Nb5CuO6 (space group P4/mmm), far pair | WC | density of states within about 0.4 eV of the Fermi level 0.327 states/eV per atom